First-principles data

Zr2Fe2GeSi (Pmc2_1, orthorhombic) was studied in r²SCAN, where its magnetic moment equals 0.7 μB per atom.
distrontium germanide (Sr2Ge) (Fm-3m, cubic) was studied in r2SCAN-L, where its magnetic moment equals 0.0 μB per atom.
Within r2SCAN+rVV10, NaIr3GaAl2 (P4/nmm) is found to have a magnetic moment of 0.0 μB per atom.
Within r²SCAN, Ba4Tb8Rh14Ir9 (P2/m) (remark: 4f moments left out) is found to have a magnetic moment of 0.0 μB per atom.
Within r²SCAN, SrBiCuS3 (Pnma) is found to have a magnetic moment of 0.0 μB per atom.
Al4TiO8 (C2/m, monoclinic) was studied in r²SCAN, where its magnetic moment equals 0.0 μB per atom.
Within r2SCAN+rVV10, Mo3SiAs3 (P63/m) is found to have a magnetic moment of 0.0 μB per atom.
CuMg23Cd7InO32 (Cm, monoclinic) was studied in r2SCANh, where its magnetic moment equals 0.0 μB per atom.
Within B3LYP, TlCu16Al15Te16S16 (P1, triclinic) is found to have a magnetic moment of 0.0 μB per atom.
Within r2SCAN+rVV10, ScTiSb (Pnma, orthorhombic) is found to have a magnetic moment of 0.0 μB per atom.
In18GeSb6S35 (Pm) was studied in HSEsol (remark: the magnetic order is undecided), where its magnetic moment equals 0.0 μB per atom.
Within r²SCAN, Cs6RhPd23Te12 (Cm, monoclinic) is found to have a magnetic moment of 0.0 μB per atom.